vdW-DF2 predicts that InMe3 adsorbed on bare Re(0001) (coverage 0.95 per nm², reacted: split into InCH3 (on Re) and 2 × CH3 (on Re), 2 In-C bonds opened) has a minimum In-Re distance between adsorbate In and surface Re of 2.91 angstrom.